DFT results

## TiMnP (space group Pnma)
r2SCAN results
volume per atom: 12.9 Å³/atom